Simulation summary

crystal & space group & system & method & surface energy σ [J m⁻²] \\
\hline
SrCaO2 & Pnma & (110) surface & r²SCAN & 1.04 \\